compound & symmetry & system & method & remark & surface energy [J/m2] \\
\hline
V3W & Fm-3m & (110) surface, 10.6 Å film & DFT (PBEsol) & - & 2.90 \\
tetragonal WTa$_{2}$B$_{2}$(100) surface & P4/mbm & 15.2 Å film & hybrid DFT (HSE06) & doubtful: it includes the strain energy of another functional's geometry & 4.13 \\
rhombohedral Zn$_{2}$Ca$_{2}$SrSi$_{2}$(11$\bar{2}$0) surface & R$\bar{3}$m & 8.3 Å film & DFT (PBEsol) & - & 0.97 \\
tetragonal CaBa$_{4}$F$_{10}$(100) surface & I4/m & 9.5 Å film & DFT (r2SCAN) & - & 0.97 \\
hexagonal Zn$_{3}$AuPt$_{2}$Y$_{3}$(10$\bar{1}$0) surface & P$\bar{6}$2m & 18.9 Å film & DFT (r2SCAN) & - & 1.56 \\
MnCo5Ga6 & Immm & (001) surface, 12.0 Å film & MACE-MPA-0 (machine-learned potential) & - & 1.43 \\
monoclinic Al$_{2}$Zn$_{3}$Ag$_{3}$(010) surface & C2/m & 9.1 Å film & hybrid DFT (HSE06) & doubtful: it includes the strain energy of another functional's geometry & 0.70 \\
tetragonal Sn$_{5}$AuP$_{4}$(100) surface & I4/mmm & 5.9 Å film & DFT (LDA) & doubtful: it includes the strain energy of another functional's geometry & 0.88 \\
orthorhombic GaHg$_{2}$CsSe$_{4}$(001) surface & I222 & 13.7 Å film & MS0 & doubtful: it includes the strain energy of another functional's geometry & 0.11 \\
tetragonal Co$_{4}$VTi$_{3}$(110) surface & P4/mmm & 8.3 Å film & DFT (PBEsol) & - & 2.08 \\
tetragonal Y$_{2}$SbTe(110) surface & P4/mmm & 15.3 Å film & HISS+SOC & doubtful: it includes the strain energy of another functional's geometry & 0.51 \\
tetragonal Cd$_{4}$AsSe$_{2}$I(100) surface & I$\bar{4}$2m & 9.3 Å film & DFT (r2SCAN) & - & 0.40 \\
tetragonal Ni$_{4}$GdAs$_{2}$(001) surface & P4$_{2}$/mnm & 9.3 Å film & hybrid DFT (HSE06) & doubtful: it includes the strain energy of another functional's geometry & 1.17 \\
tetragonal CuBa$_{2}$O$_{4}$(001) surface & I4/mmm & 6.4 Å film & WC & - & 0.42 \\
tetragonal Hf$_{2}$ScSi$_{2}$(100) surface & P4/mbm & 3.5 Å film & DFT (PBEsol) & - & 2.38 \\
trigonal AlGaAs$_{2}$(11$\bar{2}$0) surface & P$\bar{3}$m1 & 5.6 Å film & DFT (r2SCAN) & doubtful: the cell's symmetry or starting geometry may have kept it from a lower structure & 0.59 \\